| Crystal | Symmetry | Case | Functional | Result |
|---|---|---|---|---|
| AgO24P6Ti4(100) slab | No. 2 | top layer AgO (out of AgO2), then O and, on the other side, top layer O (out of AgO2), then O | r²SCAN | mean E_surf 0.67 J/m^2; mean tensile surface stress τ (in-plane average) 0.0 N/m |
| Sr8Rh5 | Pm-3m | (110) surface, ending in Sr3Rh2 (out of Sr4Rh2) over Sr4Rh3 and, on the other side, ending in Sr (out of Sr4Rh2) over Sr4Rh3 | r²SCAN | mean E_surf 0.61 J/m^2; mean tensile surface stress τ (in-plane average) 0.5 N/m |
| GaIn3Sb4(210) slab | No. 215 | top layer Sb, then 2 In and, on the other side, top layer Sb, then InGa | r²SCAN+rVV10 | mean E_surf 0.69 J/m^2; mean tensile surface stress τ (in-plane average) 1.1 N/m |
| Fe3O8RhZn2(01-12) slab | No. 166 | top layer half a plane of Zn, then Fe2O4 and, on the other side, top layer half a plane of Zn, then 2 O | r²SCAN+U | mean E_surf 1.44 J/m^2; energy of occupied surface states above the valence band maximum 0.46 eV; unoccupied surface-state position below the conduction band edge 0.14 eV; mean tensile surface stress τ (in-plane average) -0.6 N/m |
| Ge2Mg4Sr(110) slab | No. 136 | top layer 2 Mg, then Mg2Ge and, on the other side, top layer Sr2Ge2, then 2 Mg | r²SCAN | mean E_surf 0.84 J/m^2; mean tensile surface stress τ (in-plane average) 0.3 N/m |
| GeO4V(110) slab | No. 65 | top layer O, then Ge and, on the other side, top layer O, then V | r²SCAN+U | mean E_surf 1.18 J/m^2; energy of occupied surface states above the valence band maximum 0.35 eV; mean tensile surface stress τ (in-plane average) 1.8 N/m |
| SmCrGe3 | P63/mmc | (10-11) surface, ending in 2 Ge over Cr and, on the other side, ending in Ge over Sm | r²SCAN | mean E_surf 1.04 J/m^2; mean tensile surface stress τ (in-plane average) 1.1 N/m |
| GaGdZn(0001) slab | No. 194 | top layer ZnGa, then Gd and, on the other side, top layer Gd, then ZnGa | r²SCAN | mean E_surf 1.20 J/m^2; mean tensile surface stress τ (in-plane average) 0.5 N/m |
| MgYZn(11-20) slab | No. 189 | top layer half a plane of Mg, then 2 Mg and, on the other side, top layer half a plane of Mg, then 2 Y | r²SCAN | mean E_surf 1.22 J/m^2; mean tensile surface stress τ (in-plane average) 0.9 N/m |
| Ga3Mg9Sr(001) slab | No. 12 | top layer 2 Mg, then 2 Mg and MgGa and, on the other side, top layer SrGa2, then 2 Mg | r²SCAN | mean E_surf 0.84 J/m^2; mean tensile surface stress τ (in-plane average) 0.9 N/m |
| orthorhombic La4310(110) slab | No. 64 | top layer O, then Ni, half a plane of O and LaO and, on the other side, top layer half a plane of O, then La, O, O, O, La, Ni, 2 O, LaO, Ni, LaO and 2 O | r²SCAN | mean E_surf 1.39 J/m^2; mean tensile surface stress τ (in-plane average) 1.5 N/m |
| BiLa3O7(001) slab | No. 63 | top layer 2 O, then LaBi and, on the other side, top layer La2O3, then 2 O | r²SCAN | mean E_surf 1.06 J/m^2; energy of occupied surface states above the valence band maximum 0.43 eV; mean tensile surface stress τ (in-plane average) 0.5 N/m |
| Ir2Mg3PdY3(11-20) slab | No. 189 | top layer half a plane of Mg, then 2 Mg and, on the other side, top layer half a plane of Mg, then 2 Y | r²SCAN | mean E_surf 1.19 J/m^2; mean tensile surface stress τ (in-plane average) 1.8 N/m |
| WP3O9 | Cc | (10-1) surface, ending in P over O and, on the other side, ending in O over O, O and W | r²SCAN+U | mean E_surf 0.88 J/m^2; unoccupied surface-state position below the conduction band edge 1.95 eV; mean tensile surface stress τ (in-plane average) -0.4 N/m |
| CdMgS2(001) slab | No. 115 | top layer half a plane of Cd, then S and Cd and, on the other side, top layer half a plane of Cd, then S and Mg | r²SCAN | mean E_surf 0.67 J/m^2; mean tensile surface stress τ (in-plane average) -0.2 N/m |
| Ba2In4IrNi(001) slab | No. 38 | top layer Ba, then 2 In | r²SCAN | mean E_surf 0.65 J/m^2; mean tensile surface stress τ (in-plane average) 0.8 N/m |
| Ba2NiF6 | I4/mmm | (001) surface, ending in NiF2 over F and, on the other side, ending in F over Ba | r²SCAN+U | mean E_surf 0.75 J/m^2; unoccupied surface-state position below the conduction band edge 1.04 eV; mean tensile surface stress τ (in-plane average) 1.9 N/m |
| LaP2Rh2(001) slab | No. 129 | top layer La, then Rh and, on the other side, top layer P, then 2 Rh | r²SCAN | mean E_surf 1.57 J/m^2; mean tensile surface stress τ (in-plane average) -0.7 N/m |
| Al12Re(211) slab | No. 204 | top layer 2 Al, then Al and, on the other side, top layer Al, then Al, Al and Al | r²SCAN | mean E_surf 1.39 J/m^2; mean tensile surface stress τ (in-plane average) 1.3 N/m |
| Fe3MnSi4(01-12) slab | No. 146 | top layer Si, then FeSi | r²SCAN | mean E_surf 1.91 J/m^2; mean tensile surface stress τ (in-plane average) 1.4 N/m |
| ZrTiNi2Cu2Al2 | P-4m2 | (101) surface, ending in half a plane of Cu over ZrTi and, on the other side, ending in half a plane of Cu over Cu and 2 Al | r²SCAN | mean E_surf 2.10 J/m^2; mean tensile surface stress τ (in-plane average) 2.9 N/m |
| SnP2S6 | R3 | (0001) surface, ending in 3 S over P | r²SCAN+rVV10 | mean E_surf 0.14 J/m^2; cleavage energy E_cl 17.0 meV/Å^2; mean tensile surface stress τ (in-plane average) -0.1 N/m |
| Fe3Ir(001) slab | No. 123 | top layer FeIr, then 2 Fe and, on the other side, top layer 2 Fe, then FeIr | r²SCAN | mean E_surf 2.88 J/m^2; mean tensile surface stress τ (in-plane average) 2.5 N/m |
| SrPtAuSn2 | P4/nmm | (001) surface, ending in Pt over 2 Sn and, on the other side, ending in Sr over Sn | r²SCAN | mean E_surf 1.06 J/m^2; mean tensile surface stress τ (in-plane average) -0.5 N/m |
| Mn3Co4Si | I4/mmm | (101) surface, ending in half a plane of Co over Si and, on the other side, ending in half a plane of Co over Mn, Co, Mn, Co and Mn | r²SCAN | mean E_surf 2.70 J/m^2; mean tensile surface stress τ (in-plane average) -0.2 N/m |
| FO4PW(001) slab | No. 15 | top layer O, then O and W and, on the other side, top layer PF, then O | r²SCAN+U | mean E_surf 1.18 J/m^2; energy of occupied surface states above the valence band maximum 0.27 eV; unoccupied surface-state position below the conduction band edge 0.11 eV; mean tensile surface stress τ (in-plane average) 0.0 N/m |
| Cu2In2Se3S | C2 | (20-1) surface, ending in Cu over S and, on the other side, ending in Se over In | r²SCAN | mean E_surf 0.45 J/m^2; mean tensile surface stress τ (in-plane average) -0.1 N/m |
| AgGeSc(0001) slab | No. 189 | top layer Ag3Ge2, then Sc3Ge and, on the other side, top layer Sc3Ge, then Ag3Ge2 | r²SCAN | mean E_surf 1.69 J/m^2; mean tensile surface stress τ (in-plane average) 1.1 N/m |
| Nb3Ta4(10-11) slab | No. 166 | top layer Nb, then Nb and Ta and, on the other side, top layer Nb, then Ta | r²SCAN | mean E_surf 2.68 J/m^2; mean tensile surface stress τ (in-plane average) 1.5 N/m |
| S24Ti13(110) slab | No. 2 | top layer 12 S, then 12 Ti and, on the other side, top layer Ti, then 12 S | r²SCAN | mean E_surf 0.23 J/m^2; mean tensile surface stress τ (in-plane average) -0.1 N/m |
| PrMnB4 | Pbam | (100) surface, ending in B (out of PrMnB) over B, PrMn (out of PrMnB) and B | r²SCAN | mean E_surf 2.38 J/m^2; mean tensile surface stress τ (in-plane average) 1.2 N/m |
| Mn5GeB2 | I4/mcm | (110) surface, ending in half a plane of B over 2 Mn and, on the other side, ending in half a plane of B over Mn4B2 | r²SCAN | mean E_surf 2.14 J/m^2; mean tensile surface stress τ (in-plane average) 0.7 N/m |